crystal & space group & case & functional & result \\
\hline
orthorhombic TiNbMo$_{14}$ & Cmmm & uniaxial [001] strain of -1.5% & r2SCAN meta-GGA & longest center-to-vertex distance in the Ti coordination polyhedron 2.757 Å; average lateral strain 0.489 % \\
TiCl2 & Fmm2 & +0.5% biaxial strain in the (010) plane & HSE06+D3 & longest center-to-vertex distance in the Ti coordination polyhedron 2.439 Å; lattice strain perpendicular to the (010) planes -0.264 % \\
monoclinic Ca$_{2}$Ti$_{2}$SnO$_{8}$ & C2/m & uniaxial [001] strain of -1.5% & HSE06 hybrid DFT & longest center-to-vertex distance in the Ti coordination polyhedron 2.133 Å; average lateral strain 0.512 % \\
ramsdellite titanium(IV) oxide & Pnma & uniaxial [001] strain of -1.2% & HSE06 hybrid DFT & longest center-to-vertex distance in the Ti coordination polyhedron 2.061 Å; average lateral strain 0.334 % \\
Ti3Rh2Cu2Al & Pmm2 & +0.8% biaxial strain in the (001) plane & r2SCAN meta-GGA & longest center-to-vertex distance in the Ti coordination polyhedron 3.120 Å; lattice strain perpendicular to the (001) planes -1.192 % \\
orthorhombic Zr$_{2}$TiRh$_{3}$ & Immm & uniaxial [001] strain of +1.5% & r2SCAN meta-GGA & longest center-to-vertex distance in the Ti coordination polyhedron 2.679 Å; average lateral strain -0.473 % \\
monoclinic TiMo$_{3}$N$_{4}$ & P2/m & (001) in-plane biaxial strain of +1.5% & r2SCAN meta-GGA & longest center-to-vertex distance in the Ti coordination polyhedron 2.161 Å; lattice strain perpendicular to the (001) planes -0.757 % \\
TiCoRhSi & Cmmm & - & r2SCAN meta-GGA & longest center-to-vertex distance in the Ti coordination polyhedron 2.890 Å \\